Zr2CO [R-3m], at 4 GPa | r2SCAN+rVV10 | cell volume per atom: 12.3 Å^3/atom
AlGa3P2As2 [Fmm2, No. 42] | LDA | cell volume per atom: 21.0 Å^3/atom
Pb4Mg2S3Se3 [C2/m] | MACE-MPA-0 (machine-learned potential) | cell volume per atom: 25.7 Å^3/atom
CuBa2Si [R3m, No. 160] | PET-OMAD-S (machine-learned potential) | cell volume per atom: 35.7 Å^3/atom